DFT results

tetragonal lead titanate, Cl incorporated on the O sublattice, crystallographic site 1b, atomic coordinates (0.5, 0.5, 0.84)
functional: HSE06
remark: further charges may be stable
PL FWHM (300 K, hole capture, initial charge 0): 0.66 eV

yttrium molybdate (Y₂Mo₃O₁₂) (Pba2), O interstitial
functional: r²SCAN with HSE06 band edges
PL FWHM (300 K, hole capture, initial charge -2): 0.68 eV

InO₆Y₃ (R-3), missing Y atom
functional: r²SCAN with HSE06 band edges
300 K emission peak width (FWHM) for capture of a CBM electron by the -2 charge state: 0.65 eV

CaVAsO6 (P-31c), O vacancy
functional: r²SCAN with HSE06 band edges
remark: further charges may be stable; By its imaginary polar vibration the perfect crystal would distort at 0 K, and these numbers are for the undistorted form
PL FWHM (300 K, hole capture, initial charge +1): 0.56 eV

AsIn₄P₃ (Amm2), O incorporated on the P sublattice, Wyck. 4d, x/a = 0, y/b = 0.25, z/c = 0.62
functional: r²SCAN+rVV10 with HSE06 band edges
PL FWHM (300 K, hole capture, initial charge 0): 0.20 eV

Rb2Pd3Se4 (Fddd), Pd vacancy, site 8a at 0.12 0.12 0.12
functional: r²SCAN+rVV10 with HSE06 band edges
300 K emission peak width (FWHM) for capture of a CBM electron by the 0 charge state: 0.29 eV

K3Ge(OH)S3·H2O (P-1), F on S's site, site 2i at 0.16 0.89 0.74
functional: r²SCAN with HSE06 band edges
PL FWHM (300 K, hole capture, initial charge -1): 0.67 eV

In₂MoO₆ (P4₂/mnm), interstitial H atom
functional: r²SCAN with HSE06 band edges
remark: further charges may be stable; Its formation energy is below zero at every Fermi level, so either the crystal takes up this defect in bulk, or a competing phase that would limit it isn't listed
PL FWHM (300 K, hole capture, initial charge 0): 0.53 eV

As₄Ga₃In (P-43m), As on the In site
functional: r²SCAN+rVV10 with HSE06 band edges
300 K emission peak width (FWHM) for capture of a CBM electron by the +2 charge state: 0.23 eV

Bi₃InO₆ (R-3), Bi interstitial
functional: r²SCAN with HSE06 band edges
remark: further charges may be stable
PL FWHM (300 K, hole capture, initial charge +1): 0.53 eV

rhombohedral LaAlO3 (R-3c), La vacancy
functional: r²SCAN with HSE06 band edges
300 K emission peak width (FWHM) for capture of a CBM electron by the -2 charge state: 0.68 eV

Li₄O₅U (I4/m), Cl incorporated on the O sublattice, 8h position, fractional coordinates 0.09, 0.71, 0
functional: r²SCAN with HSE06 band edges
PL FWHM (300 K, hole capture, initial charge 0): 0.63 eV

AsInLi₄O₆ (C2), missing In atom
functional: r²SCAN with HSE06 band edges
remark: further charges may be stable
300 K emission peak width (FWHM) for capture of a CBM electron by the -2 charge state: 0.81 eV

La2TiO5 (Pnma), Ti on La's site, site 4c at 0.1 0.25 0.22
functional: r²SCAN with HSE06 band edges
PL FWHM (300 K, hole capture, initial charge 0): 0.69 eV

Ba₃CF₇O₃Sc (Cmcm), missing F atom, 16h position, fractional coordinates 0.12, 0.24, 0.5
functional: r²SCAN with HSE06 band edges
PL FWHM (300 K, hole capture, initial charge 0): 0.74 eV

La3GaO6 (Cmc21), Mg on La's site, site 8b at 0.19 0.39 0.04
functional: r²SCAN with HSE06 band edges
remark: further charges may be stable
300 K emission peak width (FWHM) for capture of a CBM electron by the 0 charge state: 0.78 eV

CaIn2O4 (Fd-3m), Ni on In's site
functional: r²SCAN with HSE06 band edges
PL FWHM (300 K, hole capture, initial charge 0): 0.59 eV

ZnGaAsS (R3m), Co on Zn's site
functional: r²SCAN with HSE06 band edges
remark: further charges may be stable
PL FWHM (300 K, hole capture, initial charge -1): 0.24 eV

triclinic niobium trisulfide, N incorporated on the S sublattice, 2i Wyckoff site with reduced coordinates (0.04, 0.13, 0.84)
functional: r²SCAN+rVV10 with HSE06 band edges
PL FWHM (300 K, hole capture, initial charge -1): 0.31 eV

WMoS4 (Amm2), Re on Mo's site
functional: r²SCAN+rVV10 with HSE06 band edges
PL FWHM (300 K, hole capture, initial charge 0): 0.23 eV

As₄FeSi₄ (P1), missing As atom, 1a position with (x, y, z) = (0.16, 0.02, 0.31)
functional: r²SCAN with HSE06 band edges
remark: further charges may be stable
PL FWHM (300 K, hole capture, initial charge -1): 0.22 eV

beta-NaFeO2-type magnesium silicon nitride, Al incorporated on the Si sublattice
functional: r²SCAN with HSE06 band edges
remark: further charges may be stable
300 K emission peak width (FWHM) for capture of a CBM electron by the 0 charge state: 0.59 eV

BaF₂O₇Si₂Y₂ (P-1), missing F atom, 2i Wyckoff site with reduced coordinates (0.35, 0.48, 0.07)
functional: r²SCAN with HSE06 band edges
remark: further charges may be stable
PL FWHM (300 K, hole capture, initial charge 0): 0.77 eV

Cd5OS4 (I-4m2), N on O's site
functional: r²SCAN with HSE06 band edges
PL FWHM (300 K, hole capture, initial charge -1): 0.37 eV

Sr2Al2O5 (Ima2), interstitial Al
functional: r²SCAN with HSE06 band edges
remark: further charges may be stable
PL FWHM (300 K, hole capture, initial charge +1): 0.91 eV

SrCaMgSbAs (Cmc21), As vacancy
functional: r²SCAN+rVV10 with HSE06 band edges
PL FWHM (300 K, hole capture, initial charge 0): 0.29 eV

double perovskite La₂MgO₆Pt, Mg on the Pt site
functional: r²SCAN with HSE06 band edges
remark: further charges may be stable
300 K emission peak width (FWHM) for capture of a CBM electron by the -1 charge state: 0.52 eV

zirconia (ZrO₂) (P4₂/nmc), interstitial Co atom
functional: DD-RSH-CAM
remark: further charges may be stable
PL FWHM (300 K, hole capture, initial charge +1): 0.65 eV

FO₃ScTe (Pnna), Te on the Sc site, Wyck. 4d, x/a = 0.07, y/b = 0.25, z/c = 0.25
functional: r²SCAN with HSE06 band edges
remark: further charges may be stable
PL FWHM (300 K, hole capture, initial charge -1): 0.68 eV

B1 magnesium oxide, interstitial Pt atom
functional: HSE06
remark: further charges may be stable
300 K emission peak width (FWHM) for capture of a CBM electron by the +1 charge state: 0.79 eV

AlLa₂O₆Sc (P2₁/c), Eu incorporated on the La sublattice
functional: r²SCAN with HSE06 band edges
PL FWHM (300 K, hole capture, initial charge -1): 0.53 eV

CuZn2GaS4 (I-42m), N on S's site
functional: r²SCAN with HSE06 band edges
remark: further charges may be stable
300 K emission peak width (FWHM) for capture of a CBM electron by the 0 charge state: 0.27 eV